Task: estimate the PBE result for a (0 0 1) slab of ZrSi2-type hafnium disilicide (3.6 Å film) (remark: doubtful: it includes the strain energy of another functional's geometry).
Answer: surface energy per unit area 1.68 J/m²

Q: What does HSE06 give for a La-for-Sc substitution (La_Sc) (site 2 of 2) in Sc₂AlGaO₆ [#146] (1 in 8)?
A: The calculated largest spacing between adjacent energy levels near the Fermi level is 6.231 eV and the calculated highest occupied to lowest unoccupied eigenvalue gap is 6.231 eV.

Q: What does PBE give for Si₂As₃PO₁₄ [#1]?
A: The volume per atom is 10.8 Å3/atom.

Task: estimate the PBE result for a Mg-for-Al substitution (Mg_Al) (next to 3 As and 1 Sb) in ordered AlAs₀.₅Sb₀.₅ [#160] (1 in 14).
Answer: unit cell dimension a 4.215 angstrom, c-axis length 21.02 angstrom, mean dopant–neighbour distance over the 4 closest atoms 2.684 angstrom and lattice volume change on a per-atom basis 0.562 %